First-principles data

r²SCAN+rVV10 run on defect chalcopyrite mercury gallium selenide (I-4) finished: theoretical density = 6.10 g/cc, energy relative to competing phases = -28 meV per atom, atomisation energy per atom = 3.11 eV/atom; vs measured: density = 6.18 g/cm³ (defect chalcopyrite)